When the band of the antisymmetric deformation of CH3 bonded to N (the lower in wavenumber of 2 such; 2 modes per cell) at the reacting site before the step NMe2* + H* → HNMe2 (earlier: HNMe2 dissociates at a bond to H) on bare Mo(110) (1.1 nm² cell) is calculated with r²SCAN+rVV10 (remark: such values missed their lab check in r2SCAN+rVV10), the intensity-weighted band center in the harmonic approximation is 1383 cm^-1 and the harmonic vibrational frequency upon H-to-D isotopic substitution is 991 cm^-1.
We ran HSE06-D3(BJ)//r²SCAN+rVV10 with a ωB97M-V cluster correction on the etch step (*NH)Si(CH3)3 + HCl(g) → *NH2 + SiCl(CH3)3(g) (HCl breaking the last Si-N back bond) on α-cristobalite SiO2(101) with 4.9 single silanols per nm² (1.63 nm² cell) (remark: r2SCAN+rVV10 missed its lab check on barriers; a higher saddle may lie on the way; the saddle covers only a later part of the step) and found that its reaction barrier measured from the adsorbed initial state is 1.06 eV and its transition-state energy minus the sum of the isolated reactant energies is 0.22 eV.
When In_6 on single-layer MoTe$_{2}$ (lowest form found, unreacted with the surface) is calculated with GGA-PBEsol (remark: the same calculation in r2SCAN+rVV10 missed its lab check), the energy gain per atom on clustering of isolated adatoms (positive if clustering is favourable) is 0.66 eV, the E$_{b}$ = (E$_{slab}$ + n E$_{atom}$ − E$_{cluster}$/slab)/n is 1.95 eV, the binding energy relative to separate adsorbed clusters of 4 and 2 atoms (positive if bound) is 1.32 eV and the binding energy relative to separate adsorbed clusters of 3 and 3 atoms (positive if bound) is 1.90 eV.
We ran HSE on the (Al$_\text{Si}$–O$_\text{N}$) defect complex in sinoite (Si$_{2}$N$_{2}$O) (charge -1, spin 1/2, about C1 symmetry, nucleus: N with 3 Si at 1.72 to 1.75 Å, 1.75 Å from the atom with the most spin) (remark: this charge is never the stable one) and found that its ¹⁴N isotropic hyperfine coupling constant is 27.2 MHz, its nitrogen-14 anisotropic hyperfine parameter (A∥ − a)/2 is 2.86 MHz, its quadrupolar coupling constant C$_{Q}$ for nitrogen-14 is -2.21 MHz, its nuclear quadrupole coupling asymmetry η is 0.20, its atomic spin population (Voronoi partitioning) is 0.062 electrons and its local s-channel spin population (PAW-sphere projection) is 0.009 electrons.
We ran HSE06 on r²SCAN geometries on an O atom (bonded to 3 Ga; 2.68 Å from the defect) at an O vacancy holding two H (charge +2; as one H on metal and a hydroxyl; the missing O was bonded to 3 Ga; nearest metals Ga at 1.8 Å, Ga at 1.9 Å, Ga at 2.3 Å, Ga at 3.0 Å and Ga at 3.7 Å) in amorphous form of Ga$_{2}$O$_{3}$ (remark: such values missed their lab check; a learned potential made the glass) and found that its ¹⁷O quadrupole coupling constant (C_Q) is 6.11 MHz.
We ran binary-encounter-Bethe (BEB) theory on G0W0 levels//ωB97X-D3(BJ) on gaseous V(SiH3)Cl3 (name: trichloro(silyl)vanadium) (remark: not checked against measurements) and found that its electron-impact ionization rate constant (Maxwellian EEDF, T$_{e}$ = 2 eV) is 3.6e-16 m³/s, its electron-impact ionization rate constant (Maxwellian EEDF, T$_{e}$ = 3 eV) is 3.4e-15 m³/s, its electron-impact ionization rate constant (Maxwellian EEDF, T$_{e}$ = 5 eV) is 2.4e-14 m³/s and its electron-impact ionization rate constant (Maxwellian EEDF, T$_{e}$ = 10 eV) is 1.3e-13 m³/s.
When Ti at the Σ3 [1-10] symmetric tilt grain boundary with (111) boundary plane in bcc W (substituting for W, 2.87 solute atoms per nm²) is calculated with r²SCAN + Landauer transport (remark: this method missed its lab check on pure metals' clean boundaries; the solute hardly binds there; the solute's site lies off the boundary plane; the functionals differ widely on the added resistance; may not be converged), the change in specific resistance relative to the clean grain boundary is -0.020 fΩ m², the specific resistance (resistance × area) is 1.45 fΩ m², the average reflection probability R is 55.1 % and the ballistic Landauer conductance per unit area is 0.3792 ×10¹⁵ S/m².
When ClF$_{3}$ adsorbate on bixbyite In$_{2}$O$_{3}$(111) bearing 3.4 bridging F per nm² from fluorination (coverage 0.56 per nm², intact) is calculated with r²SCAN+rVV10 (remark: not checked against measurements; partly dissociated, with a bond stretched by over 18%; at best metastable, as a reacted form is lower in r2SCAN+rVV10), the E$_{ad}$ (negative values indicate attraction to the surface) is -1.50 eV.
When Ru$_\text{In}$ in zinc blende InP (in its lowest form at each charge) is calculated with HSE, the algebraically smallest eigenvalue of P$_{ij}$, the elastic dipole tensor, in the 0 charge state (positive if the crystal expands) is -9.7 eV, the intermediate principal elastic dipole component, charge 0 (sign convention: positive = expansive) is -9.2 eV and the maximum eigenvalue of the elastic dipole tensor P$_{ij}$ for q = 0 (positive = expansive) is -3.7 eV.
When an O atom (bonded to 3 Ga; 2.60 Å from the defect) at interstitial H (charge -1; as a hydroxyl; nearest metals Ga at 2.3 Å, In at 2.6 Å, In at 2.7 Å, Ga at 2.7 Å and Ga at 2.7 Å) in amorphous oxide of In and Ga in the atomic ratio 1:1 is calculated with HSE06 on r²SCAN geometries (remark: such values missed their lab check; a learned potential made the glass; metals trap two of the electrons, and in HSE06 such forms are almost never as stable as charge +1; includes a lasting rearrangement of the glass), the ¹⁷O quadrupole coupling constant (C_Q) is 3.97 MHz.
When Ca-Hf co-doped h-BN-like Al$_{0.75}$Sc$_{0.25}$N (8.33% Ca, 8.33% Hf of cation sites), constrained to be planar (stress-free, one quasi-random Al28Sc12Hf4Ca4N48 cell) is calculated with HSE06 on r²SCAN+rVV10 geometries (remark: not checked against measurements), the VBM position with the wurtzite VBM as zero, anion-aligned is 0.48 eV and the conduction band minimum relative to that of the wurtzite phase, anion-aligned is -0.27 eV.
When the (N$_\text{O}$–W$_\text{Hf}$) defect complex in HfZrO$_{4}$ (space group Pc, #7) (polar orthorhombic phase, Hf and Zr in alternate (001) planes, charge +3, at a 3-fold site of O, C1 symmetry, local vibrational mode: the highest of 2, mainly a stretch of W-N) is calculated with RPBE at r²SCAN's lattice (remark: its lab check passed, but had no case like this; the structure may be metastable in r2SCAN), the ν$_{harm}$ is 894 cm^-1.
We ran HSE on the (C$_\text{As}$–V$_\text{As}$) defect complex in zinc blende GaAs (charge -1, spin 1/2, about C1 symmetry, nucleus: C with 4 Ga at 1.98 to 2.07 Å, part of the defect, 4.67 Å from the atom with the most spin) (remark: this charge is never the stable one) and found that its isotropic ¹³C hyperfine coupling constant is 0.08 MHz, its ¹³C anisotropic hyperfine parameter b (A∥ = a + 2b) is 0.31 MHz, its atomic spin population (Voronoi partitioning) is 0.002 electrons and its net p-electron spin within the atom's projector augmented-wave sphere is 0.001 electrons.
When the (Lu$_\text{Hf}$–Sc$_\text{Hf}$) defect complex in baddeleyite-type HfO$_{2}$ (in its lowest form at each charge) is calculated with HSE (remark: not checked against measurements), the algebraically smallest eigenvalue of P$_{ij}$, the elastic dipole tensor, in the 0 charge state (positive if the crystal expands) is 5.1 eV, the intermediate principal elastic dipole component, charge 0 (sign convention: positive = expansive) is 9.4 eV and the maximum eigenvalue of the elastic dipole tensor P$_{ij}$ for q = 0 (positive = expansive) is 15.5 eV.
We ran r²SCAN with semicore states on an In atom (bonded to 6 O at 2.07 to 2.61 Å) in amorphous phase of In-Ga-Zn-O with 4:1:1 cation stoichiometry (defect-free, quenched sample 6) (remark: such values missed their lab check, which had only other elements; a learned potential made the glass) and found that its ¹¹⁵In quadrupole coupling C_Q (eQV_zz/h) is -388 MHz.
We ran rev-vdW-DF2 on Al(CH$_{3}$)$_{3}$F(a) + PtF$_{5}$(a) → Al(CH$_{3}$)$_{2}$F(a) + Pt(CH$_{3}$)F$_{5}$(a) on a Pt(111) surface (remark: this method puts whole depositions too far uphill; a bond is so stretched that an adsorbate may be little more than its pieces) and found that its reaction energy relative to isolated adsorbed species, without coadsorbate interactions is -0.73 eV.